V_Si near the interface of HfO₂ over SiO₂ on Si(110), 4.4 Å into the Si from interface 4, the lower (110) face of Si against SiO2, at a site bonded to 4 Si
functional: HSE06
remark: one site in one model; this method missed its lab check
trap energy ET − EV for the -1/-2 transition, referenced to the Si valence band: 1.06 eV
Ec − E(-1/-2), Si: 0.06 eV
thermodynamic charge-state transition energy (-1/-2) measured from the valence band top of amorphous HfO₂: 3.63 eV
(-1/-2) charge transition level below the CBM of amorphous HfO₂: 1.92 eV
thermodynamic charge-state transition energy (-1/-2) measured from the valence band top of amorphous SiO₂: 4.64 eV
(-1/-2) charge transition level below the CBM of amorphous SiO₂: 2.83 eV

an O vacancy with added H near the interface of HfO2 on Si(001), 1.1 Å into the amorphous HfO2 from interface 1, the upper (001) face of Si against HfO2
functional: r2SCAN
remark: one site in one model; a metastable level in HSE06; includes a wider rearrangement of the stack; its depth differs with its charge; the same calculation in HSE06 missed its lab check
trap energy ET − EV for the 0/-1 transition, referenced to the Si valence band: 0.39 eV

interstitial Si near the interface of Si4O5N2 on Si(001), 1.2 Å into the Si from interface 1, bonded to 1 N + 1 O + 1 Si at charge +2, bonded to 1 N + 3 Si at charge 0
functional: TASK
remark: one site in one model; the same calculation in HSE06 missed its lab check
trap energy ET − EV for the +2/0 transition, referenced to the Si valence band: 0.06 eV

interstitial H near the interface of SiO2 on Si(001), 1.2 Å into the Si from interface 1, bonded to 2 Si at charge +1, bonded to 1 Si at charge -1
functional: HISS
remark: one site in one model; a metastable level in HSE06; the same calculation in HSE06 missed its lab check
trap energy ET − EV for the +1/0 transition, referenced to the Si valence band: 0.94 eV
trap energy ET − EV for the 0/-1 transition, referenced to the Si valence band: 0.98 eV

B occupying a lattice site of Si with additional H near the interface between a film of Si₃N₄ and its Si(001) substrate, 0.7 Å deep in Si, measured from interface 1
functional: r2SCAN
remark: one site in one model; one charge is only metastable; includes a wider rearrangement of the stack; the same calculation in HSE06 missed its lab check
trap energy ET − EV for the +1/0 transition, referenced to the Si valence band: -0.64 eV
trap energy ET − EV for the 0/-1 transition, referenced to the Si valence band: 1.26 eV
trap energy ET − EV for the 0/-2 transition, referenced to the Si valence band: 1.10 eV
trap energy ET − EV for the -1/-2 transition, referenced to the Si valence band: 0.93 eV

nitrogen vacancy (V_N) in the vicinity of the Si₂N₂O/Si(001) interface, 2.4 Å from interface 1 in a-Si₂N₂O, coordinated by 3 Si
functional: TASK
remark: one site in one model; the defect moves or rebonds away from this site; the same calculation in HSE06 missed its lab check
trap energy ET − EV for the +1/-1 transition, referenced to the Si valence band: 0.98 eV